DFT results

According to HSEsol, Ag3Cl17IK3Os3 [No. 1] has a calculated widest gap near the Fermi level of 1.528 eV, a calculated gap between filled and empty levels of 1.198 eV and a largest spin moment on one atom of 1.344 μB.